DFT results

layered hexagonal (held flat) GaN with Zn on 8.33% of the cation sites and Si on 8.33% of the cation sites, clamped to the wurtzite phase's (0001) plane at 0% biaxial strain, one quasi-random Ga40Zn4Si4N48 cell | HSE06 on r2SCAN+rVV10 geometries (remark: this method missed its lab check) | theoretical energy band gap (counting any defect levels) 2.97 eV
wurtzite-type AlN with indium substituted on 4.17% and gadolinium on 4.17% of the cation sites, stress-free, one quasi-random Al44In2Gd2N48 cell, uniform polarization reversal through the layered hexagonal structure | HSE06 on r2SCAN+rVV10 geometries (remark: 4f levels left out) | theoretical energy band gap (at the transition state) 3.93 eV
barium-doped Hf$_{0.5}$Zr$_{0.5}$O$_{2}$ in the polar Pca2_1 phase, Ba on 3.12% of cation sites with compensating V_O on 1.56% of O sites, (001) film at +1% biaxial strain, one quasi-random Zr16Hf15BaO63 cell | r2SCAN meta-GGA (remark: not checked against measurements) | theoretical energy band gap (counting any defect levels) 4.26 eV
magnesium-doped HfO$_{2}$ in the polar Pca2_1 phase, Mg on 6.25% of cation sites with compensating V_O on 3.12% of O sites, (001) film at -2% biaxial strain, one quasi-random Hf30Mg2O62 cell, uniform polarization reversal through the tetragonal structure | HSE06 on r2SCAN+rVV10 geometries (remark: the tetragonal structure is distorted) | theoretical energy band gap (at the transition state) 5.84 eV
t-ZrO$_{2}$:K (P42/nmc) with 6.25% K on the cation sublattice and 4.69% charge-compensating V_O on the O sublattice, stress-free, one quasi-random Zr30K2O61 cell | DFT-LDA (remark: not checked against measurements; the tetragonal cell is distorted, and is tetragonal only on average; nearer to cubic than to tetragonal) | theoretical energy band gap (counting any defect levels) 3.65 eV
Pca2₁ Hf$_{0.5}$Zr$_{0.5}$O$_{2}$, (011) film at 0% biaxial strain, one quasi-random Hf16Zr16O64 cell, uniform polarization reversal through the tetragonal structure | HSE06 on r2SCAN+rVV10 geometries | theoretical energy band gap (at the transition state) 6.06 eV
tetragonal (P42/nmc) Hf0.5Zr0.5O2 with La on 12.5% of the cation sites and Mo on 6.25% of the cation sites, stress-free, one quasi-random Hf13Zr13La4Mo2O64 cell | r2SCAN+rVV10 (remark: not checked against measurements; the tetragonal cell is distorted, and is tetragonal only on average) | theoretical energy band gap (counting any defect levels) 2.65 eV
wurtzite GaN with Li on 12.5% of the cation sites and Ti on 25% of the cation sites, stress-free, one quasi-random Ga30Ti12Li6N48 cell | DFT (PBEsol) (remark: the same calculation in HSE06 missed its lab check) | theoretical energy band gap (counting any defect levels) 1.25 eV
Ga-doped antipolar orthorhombic Pbca ZrO$_{2}$ with 6.25% Ga on the cation sites and 1.56% charge-compensating O vacancies on the O sites, clamped to the polar phase's (001) plane at +2% biaxial strain, in its own lowest orientation, one quasi-random Zr30Ga2O63 cell | HSE06 on r2SCAN+rVV10 geometries (remark: not checked against measurements) | theoretical energy band gap (counting any defect levels) 5.17 eV
non-polar orthorhombic (Pbcn) ZrO2 with Ba on 6.25% of the cation sites and Ta on 12.5% of the cation sites, stress-free, one quasi-random Zr26Ta4Ba2O64 cell | HSE06 on r2SCAN+rVV10 geometries (remark: not checked against measurements) | theoretical energy band gap (counting any defect levels) 5.23 eV
polar orthorhombic (Pca21) Hf0.5Zr0.5O2 with La on 3.12% of the cation sites and P on 3.12% of the cation sites, stress-free, one quasi-random Hf15Zr15LaPO64 cell | HSE06 on r2SCAN+rVV10 geometries (remark: not checked against measurements) | theoretical energy band gap (counting any defect levels) 5.41 eV
polar orthorhombic (Pca21) ZrO2 with Sr on 3.12% of the cation sites, compensating vacancies on 1.56% of the O sites and uncompensated vacancies on 3.12% of the O sites, stress-free, one quasi-random Zr31SrO61 cell, uniform polarization reversal through the tetragonal structure | HSE06 on r2SCAN+rVV10 geometries | theoretical energy band gap (at the transition state) 2.06 eV
polar orthorhombic (Pca21) HfO2 with Sn on 6.25% of the cation sites, (111) film at -2% biaxial strain, one quasi-random Hf30Sn2O64 cell, uniform polarization reversal with the polar and spacer layers swapping roles | HSE06 on r2SCAN+rVV10 geometries (remark: another path to the same state is lower) | theoretical energy band gap (at the transition state) 5.84 eV
a bilayer of GaSe-type GaInTe2 (Te-Ga-In-Te from the bottom) in AbbA BccB stacking, sites lettered from the bottom, anions in capitals | DFT-LDA (remark: not checked against measurements) | theoretical energy band gap 0.81 eV
beryllium and tin co-doped AlN, hexagonal BN-like polymorph with planarity enforced, 8.33% and 8.33% of cation sites respectively, stress-free, one quasi-random Al40Be4Sn4N48 cell | DFT (PBEsol) (remark: the same calculation in HSE06 missed its lab check) | theoretical energy band gap (counting any defect levels) 2.03 eV
tetragonal (P42/nmc) Hf0.5Zr0.5O2 with Sr on 6.25% of the cation sites and compensating vacancies on 3.12% of the O sites, clamped to the polar phase's (001) plane at +2% biaxial strain, in its own lowest orientation, one quasi-random Hf15Zr15Sr2O62 cell | r2SCAN meta-GGA (remark: not checked against measurements; the tetragonal cell is distorted, and is tetragonal only on average) | theoretical energy band gap (counting any defect levels) 4.51 eV